crystal  system  method  remark  mean length of the O atom's bonds to the host (in the top atomic layer (a threefold site next to one anion)) [Å]
InP(001) 2×2 surface under H coverage  neutral O atom on P's site, 1 H/dimer, cell area 1.39 nm²  r2SCAN+rVV10  a structure isn't fully relaxed  2.10